With DFT-PBE, we obtain for DyMn2Pt4In2 (P63/mmc) an E_form of -0.6 eV/atom.

Calculations on tetragonal CaSrNb2O6 (P4/mmm) with DFT-PBE yield an E_form of -2.8 eV/atom.

With DFT (LDA), we obtain for trigonal NbSnSe3Te (P3m1) an E_form of -0.4 eV/atom.

Calculations on LiSrEuPb3 (Fmmm) with PBE+U yield an E_form of -0.4 eV/atom.

Calculations on Ta2O5 (Pmm2) with DFT (LDA) yield an E_form of -3.2 eV/atom. In experiments on Ta2O5 (phase not stated), the formation enthalpy is -488.8 kcal/mol (298 K, combustion calorimetry).

Calculations on Zr2N (P42/mnm) with DFT-PBEsol yield an E_form of -1.4 eV/atom.

With DFT-PBEsol, we obtain for SrLaNiO4 (Cmcm) (remark: doubtful: it includes the strain energy of another functional's geometry) an E_form of -2.4 eV/atom.

Calculations on tetragonal B2S2Te (I4_1md) with DFT-PBE yield an E_form of -0.1 eV/atom.

Calculations on rhombohedral HfTaO4 (R-3m) with DFT-PBE yield an E_form of -2.9 eV/atom.

With MACE-MPA-0 (machine-learned potential), we obtain for orthorhombic CaMnBiBr (Pmm2) (remark: not the ground state; doubtful: it relaxed to a cell whose proportions differ from the given one's by over 8%) an E_form of -0.6 eV/atom.

Calculations on trigonal SnPtS4 (P3m1) with PBE+D3(BJ) yield an E_form of -0.5 eV/atom.

Calculations on tetragonal Ca2PbSnO6 (P4/mmm) with DFT-PBE (remark: doubtful: it includes the strain energy of another functional's geometry) yield an E_form of -1.6 eV/atom.